SCAN gives the neutral Al$_\text{In}$ defect (site 1 of 2) in In$_{2}$Ga$_{3}$AlAs$_{6}$ (No. 6) (simulation box of 24 atoms) a calculated widest gap in the density of states around E$_{F}$ of 0.613 eV and a calculated occupied-unoccupied gap of 0.613 eV.
r²SCAN gives the Pb$_\text{Bi}$ defect in a sheet of BiSbTe$_{3}$ (substitution level 1/4) a calculated widest gap in the density of states around E$_{F}$ of 1.069 eV and a calculated occupied-unoccupied gap of 0.000 eV.
LDA predicts that the neutral H$_\text{i}$ defect in BaCaGa$_{4}$O$_{8}$ (No. 44) (simulation box of 28 atoms) has a calculated widest gap in the density of states around E$_{F}$ of 2.954 eV and a calculated occupied-unoccupied gap of 0.000 eV.
Experimentally, La2Sn2O7 (Fd-3m) has a band gap of 4.3 eV (pyrochlore). r²SCANh gives La2Sn2O7 (Fd-3m) a calculated widest gap in the density of states around E$_{F}$ of 4.342 eV and a calculated occupied-unoccupied gap of 4.342 eV.